Simulation summary

SiGeTeS3 (P1, No. 1), 1 + 1 superlattice
functional: GGA-PBE
remark: doubtful
harmonic average of the effective mass of holes over crystal directions: 1.170 m_0

YBiO2Cl2 (Pmm2, No. 25), 3 + 3 superlattice
functional: LDA
remark: doubtful
harmonic average of the effective mass of holes over crystal directions: 1.399 m_0